compound  space group  theory  result
Pb2IrBiO6  R-3  SevenNet-l3i5 (machine-learned potential)  bulk modulus 115 GPa
CaNbP  P4/nmm, no. 129  DFT (r2SCAN)  density of states within about 0.2 eV of the Fermi level 0.741 states/eV per atom; Drude plasma energy (mean over directions) 3.242 eV; Drude plasma energy (in the basal plane) 3.595 eV; Drude plasma energy (along c) 2.385 eV; resistivity times mean free path, ρλ (mean over directions) 18.38 10⁻¹⁶ Ω m²; resistivity times mean free path, ρλ (in the basal plane) 16.24 10⁻¹⁶ Ω m²